First-principles data

When the gas-phase reaction Nb(NtBu)F3 → Nb(NtBu)F2 + F is calculated with a collision-limit estimate on ωB97M-V//PBE0-D3(BJ) (remark: not checked against measurements), the log₁₀ of the upper-bound high-pressure-limit rate coefficient in s⁻¹ at 200 °C is -47.8, the log₁₀ of the upper-bound high-pressure-limit rate coefficient in s⁻¹ at 300 °C is -36.3 and the log₁₀ of the upper-bound high-pressure-limit rate coefficient in s⁻¹ at 400 °C is -28.3.
We ran a collision-limit estimate on ωB97M-V//PBE0-D3(BJ) on the gas-phase reaction GaMe2(NHMe) → GaMe2 + NHMe (remark: not checked against measurements) and found that its log₁₀ of the upper-bound high-pressure-limit rate coefficient in s⁻¹ at 200 °C is -20.4, its log₁₀ of the upper-bound high-pressure-limit rate coefficient in s⁻¹ at 300 °C is -13.6 and its log₁₀ of the upper-bound high-pressure-limit rate coefficient in s⁻¹ at 400 °C is -8.7.
When the gas-phase reaction [CuEt]2 → 2 CuEt is calculated with a collision-limit estimate on r2SCAN-D4//PBE0-D3(BJ) (remark: not checked against measurements; the dimer is a loose pair), the log₁₀ of the upper-bound high-pressure-limit rate coefficient in s⁻¹ at 200 °C is 4.3, the log₁₀ of the upper-bound high-pressure-limit rate coefficient in s⁻¹ at 300 °C is 6.8 and the log₁₀ of the upper-bound high-pressure-limit rate coefficient in s⁻¹ at 400 °C is 8.6.
We ran a collision-limit estimate on ωB97M-V//PBE0-D3(BJ) on the gas-phase reaction Si(GeH3)(OMe)3 → Si(OMe)3 + GeH3 (remark: not checked against measurements) and found that its log₁₀ of the upper-bound high-pressure-limit rate coefficient in s⁻¹ at 200 °C is -17.5, its log₁₀ of the upper-bound high-pressure-limit rate coefficient in s⁻¹ at 300 °C is -11.3 and its log₁₀ of the upper-bound high-pressure-limit rate coefficient in s⁻¹ at 400 °C is -6.9.